Computed values

compound, system, method, remark, result
amorphous HfSiO4 network, "reaction Hf-O + CH3OH → Hf-OCH3 + H-O of one molecule with one Hf-O bond, for one 2.02 Å Hf–O linkage taken as typical, its attacked Hf having 6 bonds to O and its outgoing O bridging 3 Hf at 113° and 147° to the linkage, computed at the transition state", r²SCAN+rVV10, a learned potential made the glass; other bonds change too; the attacked bond doesn't fully break, magnitude of the imaginary frequency with all other glass atoms fixed 533 cm^-1; interatomic distance from the attacked Hf center to the leaving-group O 2.31 Å; d(Hf–O) between the attacked atom and the O from the molecule 2.11 Å; distance between the attacking molecule's oxygen and the transferring hydrogen 1.26 Å; separation between the departing oxygen and the hydrogen being transferred 1.15 Å
amorphous TiO2 network, "reaction Ti-O + H2S → Ti-SH + H-O of one molecule with one Ti-O bond, at one 2.08 Å bond picked for a low transition state and for a low product, with the attacked Ti bonded to 5 O, and the leaving O to 2 Ti at an angle of 143° to the bond, at the transition state", r²SCAN+rVV10, a learned potential made the glass; other bonds change too; the attacked bond doesn't fully break, magnitude of the imaginary frequency with all other glass atoms fixed 620 cm^-1; interatomic distance from the attacked Ti center to the leaving-group O 2.27 Å; d(Ti–S) between the attacked atom and the S from the molecule 3.10 Å; distance between the attacking molecule's sulfur and the transferring hydrogen 1.52 Å; separation between the departing oxygen and the hydrogen being transferred 1.34 Å